First-principles data

(101)-oriented tetragonal NbRu surface, outermost layer NbRu, subsurface NbRu by r2SCAN -> work function φ 4.30 eV
monoclinic LiHo3Ge2O8F2 (C2/c), F-on-O antisite (FO), 8f (0.23, 0.41, 0.67), growth conditions giving the lowest defect formation energy by r2SCAN with HSE06 band edges -> formation energy for E_F in the middle of the band gap 0.62 eV
monoclinic Cu2ZnSiTeS3 (Cm), substitutional F impurity at the S site (FS), Wyckoff site 2a, (x, y, z) = (0.86, 0, 0.71), atomic chemical potentials minimizing the defect formation energy by r2SCAN with HSE06 band edges -> formation energy for E_F in the middle of the band gap 1.62 eV
(010)-oriented orthorhombic strontium manganese antimonide Sr2MnSb2 surface (Pnma), outermost layer SrSb, subsurface Mn, from the bulk band edges by HSE06 -> electron affinity 2.66 eV
anti-K2NiF4-type Ba4As2O by r2SCAN+rVV10 -> shortest Ba–O bond length 2.57 Å, shortest Ba–As bond length 3.26 Å
trigonal indium telluride In2Te (P-3m1) by r2SCAN+rVV10 -> calculated band gap E_g 0.00 eV
(110)-oriented cubic intermetallic GdPt4In surface (F-43m), outermost layer a half layer of Pt, subsurface GdPt2In by r2SCAN -> work function φ 4.24 eV
(211)-oriented quadruple perovskite PrCu3Ru4O12 surface, outermost layer O, subsurface PrRu (out of PrCuRu2), O, O and O and, on the other side, outermost layer O, subsurface CuRu (out of PrCuRu2) and O by r2SCAN -> mean surface energy γ 1.54 J m-2, mean surface stress (f_xx + f_yy)/2 (tension positive) 1.0 N/m